First-principles data

[PBEsol] FeCo2, thin (001)-oriented layer, thickness ≈ 8 Å, indexed as {0001} in the underlying hexagonal cell: magnetic moment = 1.94 μB/atom
[LDA] WTaS3Se (#156), neutral S-on-Ta antisite defect (next to 6 S), 36-atom supercell, referenced to the pure elements (remark: doubtful: it includes the strain energy of another functional's geometry): formation energy = 5.16 eV
[HSE06] BiSbTe3 (#10): calculated band gap = 0.34 eV
[LDA] ordered Sn0.5Ge0.5Se (#31), As at the Se position (next to 3 Ge), 1/16 substitution: substitution energy = 1.12 eV
[PBEsol] hexagonal perovskite RbNiCl3, Cr at the Ni position, 1/6 substitution (remark: doubtful): largest spin moment on one atom = 2.759 μB
[LDA] Al6PAs2Sb3 (#6): formation energy = -0.34 eV/atom
[r2SCAN] GeSb2Se4 (#160) (remark: doubtful: it includes the strain energy of another functional's geometry): formation energy = -0.22 eV/atom
[PBEsol] MoP (#194), (10-10) facet, slab thickness = 8.3 Å: mean distance to the nearest neighbour = 2.375 Å, distance between the film's outermost nuclei = 7.448 Å, shortest distance between two atoms = 2.307 Å
[HSE06] chalcostibite CuSbS2 (#62), (100) facet, slab thickness = 9.0 Å: calculated band gap = 1.05 eV [expt.: bulk CuSbS2 (Pnma): band gap = 1.5 eV]
[r2SCAN] NiRu3Al4 (#229), Pt at the Ni position, 1/4 substitution: substitution energy = -1.08 eV
[PET-OMat-S (machine-learned potential)] MnFeNi (P3m1), neutral Ni vacancy, 27-atom cell, from the pure elements: formation energy = 1.90 eV
[rev-vdW-DF2] LiSiNO (Pca21), (100) surface, 13.0 Å film: ionization potential = 6.20 eV